{"formula": "tetragonal Tc4AlSi3", "sg": "I4/mmm, no. 139", "xc": "DFT (r2SCAN)", "theoretical density [g/cm³]": 8.02, "E_coh [eV/atom]": 5.73, "DOS at EF [per eV per atom]": 0.726}